With PBE0-D3(BJ)//ωB97X-D3(BJ), we obtain for gaseous Fe(C4H6) (name: (butadiene)iron) (remark: not checked against measurements; a ground state's spin is unsure) an AEA of 0.48 eV and an anion VDE of 0.54 eV. Calculations on a free-standing (001) film of 6 cation layers cut from tetragonal (P42/nmc) ZrO2 (indexed on a 3.6 × 3.6 × 5.2 Å cell, with 4 H2O taken up on each face per 26 Å² cell) with r2SCAN+rVV10 (remark: not checked against measurements; it may have no barrier to the lower form; only metastable) yield an average bond length of 2-fold coordinated surface O of 2.03 angstrom, a mean Bader charge of 2-coordinate oxygen at the surface of -1.27 e, an average bond length of 4-fold coordinated surface O of 2.23 angstrom, a mean Bader charge of 4-coordinate oxygen at the surface of -1.34 e, an average M–OH bond length for surface OH coordinated to 2 cations of 2.26 angstrom and a mean Bader charge of surface μ_2-OH of -0.70 e. With rev-vdW-DF2//r2SCAN+rVV10, we obtain for the reaction Ru(tmm)(CO)3 → Ru(tmm)(CO)2* + CO* (and then CO leaves to the gas; Ru(tmm)(CO)3 = tricarbonyl(trimethylenemethane)ruthenium) on amorphous RuO2 film on Ru(0001) bearing 3.8 OH/nm² (model of the native oxide on Ru) (lateral cell area: 1.57 nm²) (remark: not checked against measurements; its electronic state is in doubt; one patch of a glass that a learned potential made) an energy change from isolated reactants to adsorbed products, surface annealed of -0.29 eV, an E(separated products) − E(separated reactants), with the surface annealed of 0.92 eV and a ΔE_des (gaseous product) of 1.21 eV. With harmonic transition-state theory on r2SCAN+rVV10//rev-vdW-DF2, we obtain for the reaction MoCp(CO)3* → Mo(CO)3* + (Cp)* on Mo(110) (remark: the same calculation in rev-vdW-DF2 missed its lab check on barriers; DFT didn't follow the whole path) a log10 of the rate constant of the forward reaction in s⁻¹ at 200 °C of -15.0, a log10 of the rate constant of the forward reaction in s⁻¹ at 300 °C of -10.1, a log10 of the rate constant of the forward reaction in s⁻¹ at 400 °C of -6.6 and a log10 of the reverse rate constant in s⁻¹ at 300 °C, per site at unit coverages of -9.0. With transition-state theory on optB88-vdW//r2SCAN+rVV10, we obtain for the reaction Ru(EtCp)2 → C14H17Ru* + H* (by C-H scission, on the surface's metal atoms; Ru(EtCp)2 = bis(ethylcyclopentadienyl)ruthenium) at a full inhibitor layer of butanal (bound by butanal → C4H7O* + ½ H2; 5.6 per nm²), less one molecule per cell, on TiN(100) (clean surface) (at a gas pressure of 10 Pa, in a 1.78 nm² simulation cell) (remark: not checked against measurements; a higher saddle may lie on the way; an unconfirmed saddle; assumes that the H is carried off; with estimated vibrations) a log10 of the site-normalised net rate (s⁻¹) at 150 °C, parallel reactions not considered of -17.1, a log10 of the site-normalised net rate (s⁻¹) at 250 °C, parallel reactions not considered of -14.0 and a log10 of the site-normalised net rate (s⁻¹) at 350 °C, parallel reactions not considered of -11.9. Calculations on an H atom (neighbours Ga at 1.72 Å (which has 3 O), Ga at 1.74 Å (3 O); nearest O at 2.70 and 2.71 Å) at an O vacancy holding two H (charge +2; as one H on metal and a hydroxyl; the missing O was bonded to 2 Ga and 2 Zn; nearest metals Ga at 1.8 Å, Ga at 1.9 Å, Zn at 2.6 Å, Zn at 3.4 Å and Zn at 3.6 Å) in amorphous InGaZnO4 with a low mass density of 5.24 g cm⁻³ with r²SCAN (remark: such values missed their lab check, which had only other elements; a learned potential made the glass; includes a lasting rearrangement of the glass) yield a ²H quadrupolar coupling constant (C_Q) of 0.076 MHz and an asymmetry parameter η of the electric field gradient tensor of 0.13. With harmonic transition-state theory on RPBE//rev-vdW-DF2, we obtain for CH2C* + O* → CHC* + OH* on Ir(111) a base-10 logarithm of the per-site forward rate constant in s⁻¹ at 200 °C and unit coverages of -2.8, a base-10 logarithm of the per-site forward rate constant in s⁻¹ at 300 °C and unit coverages of 0.0, a base-10 logarithm of the per-site forward rate constant in s⁻¹ at 400 °C and unit coverages of 2.0 and a log10 of the reverse rate constant in s⁻¹ at 300 °C, per site at unit coverages of 7.4. Calculations on the carbon self-interstitial in 4H-SiC (4H polytype, charge -1, spin 1/2, about Cs symmetry, nucleus: C with 4 Si at 1.82 to 1.92 Å, 3.7 Å from the atom with the most spin, mean of 2 alike) with DD-PBE0 on HSE06 geometries yield an isotropic HFCC for ¹³C of 9.94 MHz, an axial component b of the carbon-13 hyperfine tensor (A∥ = a + 2b) of 2.04 MHz and a site spin magnetisation (Voronoi-cell integration) of 0.018 electrons. With transition-state theory on HSE06-D3(BJ)//r2SCAN+rVV10, we obtain for the reaction [C4H12NSi]* + Ru(tmm)(CO)3 → [C4H12NSi]Ru(tmm)(CO)2* + CO (Ru(tmm)(CO)3 = tricarbonyl(trimethylenemethane)ruthenium) at a full inhibitor layer of bis(dimethylamino)dimethylsilane (bound by SiMe2(NMe2)2 + H* → SiC4H12N* + C2H7N; 2.0 per nm²) on β-Si3N4(0001) with 6.0 OH and 6.0 NH per nm² (1.50 nm² cell, gas at 10 Pa) (remark: not checked against measurements; the slab has a lower form; with estimated vibrations) a −kB d ln k_des/d(1/T) of the gaseous product at 250 °C of 0.15 eV and a log10 of the rate coefficient for desorption of the gaseous product in s⁻¹ at 250 °C of 12.8. With r2SCAN ΔSCF on r2SCAN+rVV10 geometries, we obtain for an N atom (in C6H19AlN3; bonded to 2 C and Al; accepting an H bond from O) of reacted Al(NMe2)3 (turned into C6H19AlN3 (with H from the slab, on Al and O)) on amorphous Al2O3 with 7.2 OH per nm² (coverage 0.90 per nm²) (remark: not checked against measurements; one small patch, and a learned potential made the glass; the surface is metastable, as it has a lower form; other products may be lower) a N 1s binding energy shift relative to N bonded to 2 C and Al in gas-phase Al(NMe2)3 of -0.07 eV, an initial-state part of the N 1s shift (relative to N bonded to 2 C and Al in gaseous Al(NMe2)3) of 0.63 eV and a final-state (screening) part of the N 1s shift (relative to N bonded to 2 C and Al in gaseous Al(NMe2)3) of -0.70 eV. With rev-vdW-DF2//r2SCAN+rVV10, we obtain for the reaction Mg* + 2 Cl* + 2 pyridine(g) → Mg vacancy + MgCl2(py)2(g) (py = pyridine) at a top Mg atom (originally bonded to 5 Cl) on MgCl2(10-14) (1.56 nm² cell) (remark: not checked against measurements) an overall reaction energy, normalised to the number of atoms removed of 0.55 eV. With ωB97X-D3(BJ), we obtain for gaseous SiCl2(OMe)⁻ (singlet, anion of: dichloro(methoxo)silicon) a centre-to-ligand Si–Cl distance of 2.243 angstrom, a silicon–oxygen distance of 1.685 angstrom, a Cl–Si–Cl angle of 95 degrees and a Cl–Si–O interatomic angle of 98 degrees. With scalar-relativistic Hartree-Fock, we obtain for a two-atom system of uncharged O and W in free space (lowest-lying state found, central collision (b = 0), energy in the centre-of-mass frame) (remark: not checked against measurements) a minimum interatomic separation R_min in a collision at 300 eV of 0.679 angstrom, a minimum interatomic separation R_min in a collision at 1000 eV of 0.4779 angstrom and a minimum interatomic separation R_min in a collision at 3000 eV of 0.3249 angstrom. With HSE06-D3(BJ)//r2SCAN+rVV10, we obtain for the reaction RuO4 → RuO4 (which only trades O with the surface, and is left with no bond to it) on a-SiO2 substrate with 4.1 Si-CH3 sites per square nanometre (lateral cell area: 1.45 nm²) (remark: r2SCAN+rVV10 missed its lab check on barriers; a lower path may exist; a lower, reacted state exists; may include the release of crowding strain; one patch of a glass that a learned potential made; the saddle may be that of another motion; the slab may have a lower form) an energy barrier with respect to the adsorbed state of 2.70 eV. With rev-vdW-DF2, we obtain for the dissociation of Ir(CH3CH(CH2)CH3)(CO)3* into Ir(CO)3* and CH3CH(CH2)CH3* on Al/Ir-terminated IrAl(110) (remark: this method puts whole depositions too far uphill) an energy of reaction with all species adsorbed separately of -0.13 eV. Calculations on an O atom (neighbours Zn at 1.89 Å (which has 4 O), Zn at 2.02 Å (4 O), In at 2.10 Å (6 O), Zn at 2.14 Å (4 O)) in amorphous indium zinc oxide with an atomic In:Zn ratio of 1:3 (melt-quench model no. 1, without defects, 1 eV smearing, energy calibration from the experimental ZnO peak position) with LAK with a full core hole on r2SCAN geometries (remark: not checked against measurements; a learned potential made the glass) yield a σ_peak (O K-edge absorption, 1st of 3 peaks) of 1.25 Mb, a σ_peak (O K-edge, 2nd of 3 peaks) of 0.75 Mb and a σ_peak (O K-edge XAS, peak 3 of 3) of 0.48 Mb.